We ran DFT (r2SCAN) on BaCr2Te4 (C2/m) and found that its ρ is 5.95 g/cm3, its E_hull (compound itself excluded from the hull) is 48 meV atom⁻¹, its energy of cohesion is 3.47 eV per atom and its density of states at the Fermi level is 0.30 per eV per atom.
When InGaSb4 (Cm) is calculated with r²SCAN+rVV10, the ρ is 5.97 g/cm3, the E_hull (compound itself excluded from the hull) is 25 meV atom⁻¹, the energy of cohesion is 2.92 eV per atom and the density of states at the Fermi level is 0.05 per eV per atom.
We ran r²SCAN+rVV10 on Pa2PbTe (Fm-3m) and found that its ρ is 12.01 g/cm3 and its energy of cohesion is 5.21 eV per atom.
We ran DFT (r2SCAN) on Al5N4 (P-3m1) and found that its ρ is 3.85 g/cm3, its E_hull (compound itself excluded from the hull) is 331 meV atom⁻¹, its energy of cohesion is 5.24 eV per atom and its density of states at the Fermi level is 0.04 per eV per atom.
We ran DFT (r2SCAN) on BiPt2Y5 (I4/mcm) and found that its ρ is 8.25 g/cm3, its E_hull (compound itself excluded from the hull) is 8 meV atom⁻¹, its energy of cohesion is 5.31 eV per atom and its density of states at the Fermi level is 0.80 per eV per atom.
We ran DFT-PBEsol on Cr2CAs (P63/mmc) and found that its ρ is 7.27 g/cm3, its E_hull (compound itself excluded from the hull) is 63 meV atom⁻¹ and its density of states at the Fermi level is 0.92 per eV per atom.
When Rb3Sb2Sm (Cmce) is calculated with r²SCAN+rVV10, the ρ is 3.99 g/cm3 and the E_hull (compound itself excluded from the hull) is 80 meV atom⁻¹.
When AlSb4Y3 (Cmmm) is calculated with r²SCAN+rVV10, the ρ is 5.72 g/cm3, the E_hull (compound itself excluded from the hull) is 192 meV atom⁻¹, the energy of cohesion is 4.42 eV per atom and the density of states at the Fermi level is 0.15 per eV per atom.
When BeCsS3V (Cmcm) is calculated with DFT (r2SCAN), the ρ is 3.61 g/cm3, the E_hull (compound itself excluded from the hull) is 45 meV atom⁻¹ and the energy of cohesion is 4.30 eV per atom.
We ran DFT (r2SCAN) on GaMgMn2 (I4/mmm) and found that its ρ is 5.38 g/cm3, its E_hull (compound itself excluded from the hull) is 86 meV atom⁻¹, its energy of cohesion is 2.83 eV per atom and its density of states at the Fermi level is 0.43 per eV per atom.
We ran DFT (r2SCAN) on O5Y4 (P-1) and found that its ρ is 4.81 g/cm3, its E_hull (compound itself excluded from the hull) is 55 meV atom⁻¹, its energy of cohesion is 6.94 eV per atom and its density of states at the Fermi level is 0.13 per eV per atom.
We ran r²SCAN+U+rVV10 on FeO6Sb3 (Pc) and found that its ρ is 5.82 g/cm3 and its E_hull (compound itself excluded from the hull) is 26 meV atom⁻¹.
We ran r²SCAN+U on Mg4NiO5 (I4/m) and found that its ρ is 4.23 g/cm3 and its E_hull (compound itself excluded from the hull) is 3 meV atom⁻¹.
When CoMn2S3 (R-3m) is calculated with r²SCAN+rVV10, the ρ is 4.55 g/cm3, the E_hull (compound itself excluded from the hull) is 62 meV atom⁻¹ and the energy of cohesion is 4.36 eV per atom.
When YSeF (R-3m) is calculated with r²SCAN+rVV10, the ρ is 4.93 g/cm3 and the energy of cohesion is 5.84 eV per atom.
When HfO6RuZn (P2_1/c) is calculated with DFT (r2SCAN), the ρ is 7.55 g/cm3, the E_hull (compound itself excluded from the hull) is 123 meV atom⁻¹, the energy of cohesion is 5.39 eV per atom and the density of states at the Fermi level is 0.15 per eV per atom.
When Cl6Cu2Ni (C2/m) is calculated with r²SCAN+U, the ρ is 3.33 g/cm3 and the E_hull (compound itself excluded from the hull) is 25 meV atom⁻¹.
When magnetoplumbite-type strontium hexaluminate is calculated with DFT (r2SCAN), the ρ is 4.03 g/cm3, the E_hull (compound itself excluded from the hull) is -5 meV atom⁻¹ and the energy of cohesion is 6.41 eV per atom.
We ran DFT (r2SCAN) on In4N5Y (R-3m) and found that its ρ is 7.89 g/cm3, its E_hull (compound itself excluded from the hull) is 141 meV atom⁻¹ and its energy of cohesion is 4.10 eV per atom.
When CrVTe4 (P21/c) is calculated with r²SCAN+rVV10, the ρ is 6.81 g/cm3, the E_hull (compound itself excluded from the hull) is 31 meV atom⁻¹, the energy of cohesion is 3.55 eV per atom and the density of states at the Fermi level is 0.27 per eV per atom.
When Lu2O5Zn2 (P2_1/c) is calculated with DFT (r2SCAN), the ρ is 8.11 g/cm3, the E_hull (compound itself excluded from the hull) is 63 meV atom⁻¹ and the energy of cohesion is 5.68 eV per atom.
We ran DFT (r2SCAN) on AgAlO6Ti2 (C2/m) and found that its ρ is 4.96 g/cm3, its E_hull (compound itself excluded from the hull) is 48 meV atom⁻¹ and its energy of cohesion is 6.11 eV per atom.
When Ag3PdGaO4 (P31m) is calculated with DFT (r2SCAN), the ρ is 7.90 g/cm3, the E_hull (compound itself excluded from the hull) is 98 meV atom⁻¹, the energy of cohesion is 3.72 eV per atom and the density of states at the Fermi level is 0.16 per eV per atom.
We ran r²SCAN+U on Y3MnO6 (C2/m) and found that its ρ is 5.17 g/cm3 and its E_hull (compound itself excluded from the hull) is 93 meV atom⁻¹.